Q: What does LAK on r2SCAN geometries give for GaAlAs₂ (space group P-4m2) in which Mg replaces 3.12% of the Ga atoms (3.4×10²⁰ cm⁻³) (ordered alloy, neutral dopants in a periodic supercell, undoped r2SCAN lattice parameters, without SOC) (remark: not checked against measurements)?
A: The zone-folding-corrected Fermi velocity ratio vF(doped)/vF(undoped band) is 0.94, the unfolded-band spectral weight at kF is 92 %, the Mg-derived fraction of the band at the Fermi level EF is 0.6 % and the site-projected band weight at the Fermi surface (replaced atom, before doping) is 0.5 %.